compound, space group, system, theory, remark, result
amorphous InGaZnO4 (cooled at 270 K/ps), -, "H atom (neighbours Ga at 1.66 Å (which has 2 O), In at 2.06 Å (4 O); nearest O at 2.54 and 2.75 Å) at an O vacancy holding one H (charge 0; as H on metal; the missing O was bonded to 1 In, 1 Ga and 1 Zn; nearest metals Ga at 1.3 Å, Zn at 2.2 Å, In at 2.3 Å, In at 3.1 Å and Ga at 3.5 Å)", LAK on r2SCAN geometries, a learned potential made the glass; it may ionize in a larger cell; this form is never the stable one in HSE06, net s spin on the atom (in its PAW sphere) 0.052 electrons
short-circuited TiC(111)/ZnO(0001)/TiC(111) capacitor with a wurtzite film and Ti-terminated electrodes, -, "8 cation planes across the film, misfit taken up by straining the rock-salt TiC, single-domain configuration", PBEsol on r2SCAN+rVV10 geometries, "the same calculation in HSE06 missed its lab check; the electrode is strained by up to 5.7%; an interface reacted; sensitive to the k-mesh; a band edge is near the Fermi level in r2SCAN+rVV10, so carriers may spill into the film", electron barrier (interface that the polarization points away from) -1.35 eV; electron barrier (interface that the polarization points toward) 0.03 eV; hole barrier (interface that the polarization points away from) 2.05 eV; hole barrier (interface that the polarization points toward) 0.67 eV
zinc-blende gallium arsenide, -, "Ti interstitial, charge +1, spin 3/2, about Td symmetry, nucleus: Ga with 4 As at 2.45 to 2.46 Å, 6.21 Å from the atom with the most spin, mean of 12 alike", r2SCAN on HSE06 geometries, the isotropic part lacks core polarization; in a test radical the isotropic part was over 25% off the all-electron value, isotropic ⁶⁹Ga hyperfine coupling a 3.21 MHz; axial ⁶⁹Ga hyperfine coupling b (A∥ = a + 2b) 0.13 MHz
"CoCl2* dissociation to CoCl* + Cl* over Si-precovered, Si-terminated CoSi2(111) (16.1 adatoms/nm²)", -, 1.12 nm² surface supercell, RPBE//rev-vdW-DF2, it may split as it lands, activation barrier from the adsorbed reactant 0.79 eV
single WS2 sheet, -, "one impact of a neutral 15 eV Ar atom, impact along the surface normal, aimed at 0.1 Å from the centre of the broadest gap between the top-lying atoms, b = 1.73 Å and b = 1.87 Å relative to two top S atoms, slab at 0 K, at the peak of the force on the projectile", r2SCAN+rVV10 on r2SCAN geometries, "not checked against measurements; one trajectory, not a mean", potential energy (relative to the slab at rest and the projectile far away) 8.45 eV
ruthenium aluminide, "Pm-3m, cubic", "P randomly substituted for Al, 6.1 defects per 100 lattice sites, i.e. 12% of the Al sublattice, static lattice, directionally averaged", PBEsol + Kubo-Greenwood, -, residual resistivity 9.6 μΩ cm; residual resistivity per defect concentration 1.6 μΩ cm per % of sites
freestanding (-111)-oriented monoclinic ZrO2 (P21/c) thin film with a thickness of 6 cation layers, -, "2×1 supercell, non-passivated, 2 Al_Zr and 1 V_O in each 89 Å² cell, dopants placed in the outermost cation layer", LDA on r2SCAN+rVV10 geometries, not checked against measurements, solution energy (taking up corundum and giving off monoclinic ZrO2) 0.825 eV per Al; change on doping in the vacuum-level step (face near the dopants minus far face) -0.36 eV
amorphous 1:4:1 indium-gallium-zinc oxide, -, "O atom (bonded to 1 In and 2 Ga at 1.86 to 2.11 Å), quenched sample no. 6, free of defects", HSE06 on r2SCAN geometries, such values missed their lab check; a learned potential made the glass, quadrupole coupling C_Q of ¹⁷O 6.02 MHz